Compound, Space group, System, Functional, Remark, (2+/0) level relative to the valence band maximum [eV], (2+/0) level's depth below the conduction band minimum [eV]
CdZn3Se4, P-4m2, "Se vacancy, site 2g at 0 0.5 0.14", r2SCAN+rVV10 with HSE06 band edges, further charges may be stable, 0.70, 1.40